First-principles data

Mg4RhPtSi2 [P-6m2]; DFT (r2SCAN); atomic volume: 16.8 Å^3/atom
ScIrSb [F4̄3m, cubic]; DFT (r2SCAN); stiffness coefficient c11: 215 GPa; stiffness coefficient c12: 96.5 GPa; stiffness coefficient c44: 54.1 GPa
BaNi₉P₅ [P6₃/mmc, hexagonal]; DFT (r2SCAN); interband part of Im ε(ω) at a photon energy of 3 eV: 10; interband part of Im ε(ω) at a photon energy of 5 eV: 7.5
CaCr3O(PO4)3 [P21/m]; r2SCAN+U shifted to the HSE06 gap; refractive index n for 589 nm light polarised at 5° to the c axis: 1.79; index of refraction along b at a wavelength of 589 nm: 1.82; refractive index at 589 nm nearly parallel to a*: 1.83
SrAl₂Cl₈ [I4₁/acd, tetragonal]; r2SCAN+rVV10; aluminum 3p occupation number per atom: 1.5; chlorine 3p occupation number per atom: 5.5; band center ε_3p − E_VBM of occupied Cl states: -1.20 eV
BiCoRhO₆ [P312, trigonal]; r2SCAN+U; atomic volume: 11.3 Å^3/atom
Mn₂As₃ [C2/m, monoclinic]; DFT (r2SCAN); mean atoms-in-molecules (AIM) charge on Mn: 0.86 e; mean atoms-in-molecules (AIM) charge on As: -0.57 e
Ba₅Pb₃ [I4/mcm, tetragonal]; DFT (r2SCAN) (remark: metallic, and in good metals electrons carry most of the heat); Pugh's ratio B/G: 1.55; longitudinal sound velocity vL: 2.56 km s⁻¹; shear sound velocity: 1.51 km s⁻¹; Debye-averaged speed of sound: 1.67 km s⁻¹; characteristic Debye temperature Θ: 139 K; κ_min: 0.24 W m⁻¹ K⁻¹